Simulation summary

monoclinic Ga<sub>3</sub>ScN<sub>4</sub> (Cm), vanadium at the Sc position; DFT-HSE06 (remark: further charges may be stable); emission FWHM at 300 K for electron capture in charge state +2 0.58 eV
triclinic MgBi<sub>4</sub>O<sub>8</sub> (P-1), (001) face, outermost layer half a layer of Bi, subsurface Bi and O, from the bulk band edges; DFT-r2SCAN; CBM depth below vacuum 3.54 eV